Computed values

TiAg$_2$Li$_2$S$_4$ (C222) | PET-MAD-S 1.6 (machine-learned potential) (remark: without LO-TO splitting) | top optical phonon: 434 cm-1